an In2HfO5(001) slab (space group Cmcm, orthorhombic) (10.7 Å thick layer) was studied in r2SCAN+D3(BJ), where its ionization energy equals 6.40 eV.
Within r2SCAN+D3(BJ), a Ca2MoN3(001) slab (space group P-1, triclinic) (11.8 Å thick layer) is found to have an ionization energy of 4.38 eV.
Within rev-vdW-DF2, a 2D sheet of Al2B4N5P (space group R3, rhombohedral) (2 monolayers) (remark: doubtful) is found to have an ionization energy of 5.51 eV.
an In3Al2N4As(11-20) slab (space group R3m, rhombohedral) (3.5 Å thick layer) was studied in r2SCAN+SOC, where its ionization energy equals 5.66 eV.
Within HSE03, a Cs2VF4(100) slab (space group I4/mmm, tetragonal) (4.2 Å thick layer) (remark: not the ground state) is found to have an ionization energy of 2.49 eV.
A 2D sheet of Sb6S4Se2Te3 was studied in r2SCAN (remark: doubtful), where its ionization energy equals 5.08 eV.
a Tl2Cu2SnSe4(110) slab (space group Fmm2, orthorhombic) (16.0 Å thick layer) was studied in LDA, where its ionization energy equals 5.30 eV.
Within PBEsol, an YScCS(11-20) slab (space group P63mc, hexagonal) (7.1 Å thick layer) is found to have an ionization energy of 3.59 eV.